DFT results

Task: estimate the rVV10 result for a Nb dopant on a Mo site (NbMo) in Mo$_2$WTaSe$_8$ in Imm2 (1-in-4 replacement).
Answer: average DOS within approximately ±0.4 eV of the Fermi level 0.482 states/eV per atom

Task: estimate the DFT-r2SCAN result for a neutral Te-on-Ga antisite (site 1 of 2) in In4Ga3Te6Se in P-1 (28-atom cell).
Answer: average DOS within approximately ±0.4 eV of the Fermi level 0.409 states/eV per atom

Q: What does DFT-PBEsol give for AuMgCa$_4$ in F$\bar{4}$3m?
A: The average DOS within approximately ±0.4 eV of the Fermi level is 0.939 states/eV per atom.

Task: estimate the mBEEF result for N substituting for C (site 1 of 2) in GeSi11C2 in Cm (1 in 6).
Answer: average DOS within approximately ±0.4 eV of the Fermi level 0.065 states/eV per atom

Task: estimate the BEEF-vdW result for Sn substituting for Si (next to 1 Mo, 5 Pt and 2 Si) in MoPt2Si3 in Pmc21 (1 in 12).
Answer: average DOS within approximately ±0.4 eV of the Fermi level 0.241 states/eV per atom

Task: estimate the DFT-r2SCAN result for Zn substituting for Cu in CaMg2Cu2 in I4/mmm (1 in 10).
Answer: average DOS within approximately ±0.4 eV of the Fermi level 0.451 states/eV per atom

Q: What does DFT-PBEsol give for neutral antisite Ge on the Co sublattice (GeCo) in GaCo$_2$Ge in Fm$\bar{3}$m (32-site supercell)?
A: The average DOS within approximately ±0.4 eV of the Fermi level is 0.580 states/eV per atom, the spin polarization near E$_F$ is -5.02 %, the total magnetization of the cell is 8.441 μB and the maximum atom-resolved spin moment is 0.637 μB.

Q: What does DFT-r2SCAN give for Hg substituting for In in SrScPt2In in I-4m2 (1 in 5)?
A: The average DOS within approximately ±0.4 eV of the Fermi level is 0.607 states/eV per atom.

Task: estimate the DFT-PBEsol result for a neutral vacant Te site (VTe) in Ga$_2$CuTe$_4$ in P$\bar{4}$2m (28-site supercell).
Answer: average DOS within approximately ±0.4 eV of the Fermi level 0.376 states/eV per atom

Task: estimate the optB86b-vdW result for InNi$_4$Y in F$\bar{4}$3m.
Answer: average DOS within approximately ±0.4 eV of the Fermi level 0.780 states/eV per atom

Q: What does DFT-r2SCAN give for neutral antisite Ta on the Pt sublattice (TaPt) (site 4 of 4) in Pt$_9$TaY$_2$ in P4/mmm (24-site supercell)?
A: The average DOS within approximately ±0.4 eV of the Fermi level is 0.423 states/eV per atom.

Task: estimate the r2SCAN+rVV10 result for a neutral vacant Fe site (VFe) (next to 6 Fe, 4 Ti and 4 Zr) in Fe$_3$Ti$_2$Zr in P4/mmm (54-site supercell) (remark: doubtful).
Answer: average DOS within approximately ±0.4 eV of the Fermi level 0.348 states/eV per atom

Q: What does DFT-r2SCAN give for a neutral Mg vacancy in Mg2WRh3 in P4/mmm (24-atom cell)?
A: The average DOS within approximately ±0.4 eV of the Fermi level is 0.672 states/eV per atom.

Q: What does revTPSS give for a Sb dopant on a Te site (SbTe) (next to 1 Ag and 3 Ga) in silver gallium telluride in R3m (1-in-14 replacement)?
A: The average DOS within approximately ±0.4 eV of the Fermi level is 0.225 states/eV per atom.

Q: What does optB88-vdW give for In$_4$AuIrSr$_2$ in Amm2?
A: The average DOS within approximately ±0.4 eV of the Fermi level is 0.483 states/eV per atom.

Q: What does DFT-r2SCAN give for RuCoCr$_6$ in Pm$\bar{3}$?
A: The average DOS within approximately ±0.4 eV of the Fermi level is 1.273 states/eV per atom.